Computed values

SiO2/Si(001), Si atom (bonded to 1 F at 1.57 Å and 3 O at 1.60 Å; bonded to the added F; 3.7 Å into the amorphous SiO2 from the interface) at an O dangling bond (backed by one Si) with F in place of the O (charge 0; 3.9 Å into the amorphous SiO2 from the interface) in a stack | PBEsol ΔSCF on HSE06 geometries (remark: atoms' shifts narrowly missed their lab check; one small model of the interface; the frozen core made Si's shifts 12% too large in test molecules) | core-level Si 2p binding-energy shift (relative to the same atom without the defect): 0.62 eV | initial-state part of the Si 2p shift (relative to the same atom without the defect): 0.52 eV | final-state (screening) part of the Si 2p shift (relative to the same atom without the defect): 0.10 eV